Simulation summary

crystal; case; functional; remark; Cu 2p3/2 BE (vs. E_F, one-point calibration to experiment) [eV]; ΔE_B(Cu 2p3/2) relative to the substrate line [eV]
bare Cu(111) slab; "surface Cu atom (bonded to 9 Cu, and to Cl of the adsorbate; level with the adsorbate-free surface's top heavy atom; one of 6 alike) beside reacted GeCl2 (split into Ge (on Cu) and 2 × Cl (on Cu)), coverage 1.14 per nm²"; PBEsol ΔSCF on r2SCAN+rVV10 geometries; "its lab check passed, but had no case like this; other products may be lower"; 932.62; -0.20